Simulation summary

Y5Pt2O12 (C2/m) by r2SCAN → elastic constant (C46) 3.1 GPa
MnNbO4 (I-4m2) by r2SCAN → mean spins with what they induce (Mn) 3.99 μB
Sr2CeHfO6 (P21/c) by r2SCAN → field gradient Vzz (Sr) -5.12 ×10²¹ V/m², field gradient's asymmetry (Sr) 0.10, quadrupole coupling size (Sr) 37.8 MHz, highest NQR line (Sr) 6.29 MHz, field gradient Vzz (Ce) 4.15 ×10²¹ V/m², field gradient's asymmetry (Ce) 0.05
Sc2Zn16Ga (R3m) by r2SCAN → states at the Fermi level 0.19 per eV per atom
Rh5IrIn6 (P2/m) by r2SCAN → mean Bader basin volume (Rh) 17.9 Å³, mean Bader basin volume (Ir) 20.4 Å³, mean Bader basin volume (In) 14.7 Å³
Na3PaGe2S6 (C2/m) by r2SCAN → electron mass (at 17° from a) 35 m_e, electron mass (along b) 41 m_e
TaCrMnGa (F-43m) by HSE06 → calculated band gap 0.68 eV
Rb3NaCu2Cl8 (C2/m) by r2SCAN+rVV10 → hole mass (along b) 0.81 m_e, hole mass (along c) 36 m_e
CoNi2Zn3 (Cmmm) by r2SCAN → nearest neighbours (Ni–Zn) 2.47 Å, nearest neighbours (Co–Zn) 2.52 Å
Ba2AlUS6 (Fm-3m) by r2SCAN → net moment 0.00 μB/atom
Ce5Zr2O12 (C2/m) by r2SCAN+U → nearest neighbours (Zr–O) 2.06 Å, nearest neighbours (Ce–O) 2.38 Å
YZr2Ag (P4mm) by r2SCAN → unscreened plasma energy of free electrons 3.19 eV, least unscreened plasma energy over polarisations 2.68 eV, lowest plasmon 12.75 eV, plasmonic quality −ε1/ε2 at 633 nm 0.47, sunlight absorbed by an opaque piece 38 %, daylight through a 10 nm film 26 %